Simulation summary

According to r²SCAN, GaSi5 [Imm2] has a total magnetic moment per atom of 0.0 μ_B/atom. According to r²SCAN, monoclinic Hf1 S5 Sn1 Sr1 [#11] has a total magnetic moment per atom of 0.0 μ_B/atom. At the r2SCAN+rVV10 level, monoclinic Au3 P4 Sc2 [#14] shows a total magnetic moment per atom of 0.0 μ_B/atom. According to r²SCAN, La2Cr2B3 [C2/m] (remark: the magnetic order is undecided) has a total magnetic moment per atom of 0.0 μ_B/atom.